## MgMn₂Pd₅ (I4/mmm)
DFT-r2SCAN results
stiffness coefficient c11: 196 GPa
stiffness coefficient c12: 90.2 GPa
stiffness coefficient c13: 129 GPa
stiffness coefficient c33: 174 GPa
stiffness coefficient c44: 84.0 GPa
stiffness coefficient c66: 61.9 GPa

## Hf₂ZrZn₆ (P6/mmm)
DFT-r2SCAN results
stiffness coefficient c11: 232 GPa
stiffness coefficient c12: 57.2 GPa
stiffness coefficient c13: 83.4 GPa
stiffness coefficient c33: 172 GPa
stiffness coefficient c44: 85.8 GPa

## Hf₆CoSn₂ (P-62m)
DFT-r2SCAN results
stiffness coefficient c11: 215 GPa
stiffness coefficient c12: 84.0 GPa
stiffness coefficient c13: 94.2 GPa
stiffness coefficient c33: 187 GPa
stiffness coefficient c44: 94.6 GPa

## Ag3AuTe2 (I4132)
DFT-r2SCAN results
stiffness coefficient c11: 57.7 GPa
stiffness coefficient c12: 40.4 GPa
stiffness coefficient c44: 14.1 GPa

## Cu₂AuGaS₄ (I-42m)
DFT-r2SCAN results
stiffness coefficient c11: 91.6 GPa
stiffness coefficient c12: 86.8 GPa
stiffness coefficient c13: 76.7 GPa
stiffness coefficient c33: 101 GPa
stiffness coefficient c44: 25.4 GPa
stiffness coefficient c66: 38.4 GPa

## Sr₆IrPt (Amm2)
r2SCAN+rVV10 results
stiffness coefficient c11: 41.1 GPa
stiffness coefficient c12: 19.3 GPa
stiffness coefficient c13: 11.4 GPa
stiffness coefficient c22: 55.2 GPa
stiffness coefficient c23: 16.8 GPa
stiffness coefficient c33: 29.4 GPa

## Bi2NiGeO6 (R3)
r2SCAN+U results
stiffness coefficient c11: 239 GPa
stiffness coefficient c12: 132 GPa
stiffness coefficient c13: 57.0 GPa
stiffness coefficient c33: 166 GPa
stiffness coefficient c44: 51.5 GPa
stiffness coefficient c14: 16.7 GPa

## ScTi3N4 (Cmmm)
DFT-r2SCAN results
stiffness coefficient c44: 180 GPa
stiffness coefficient c55: 216 GPa
stiffness coefficient c66: 181 GPa